[HSE06+D3(BJ)] Eu2CuZn in R3m, no. 160: ΔHf = -0.07 eV atom⁻¹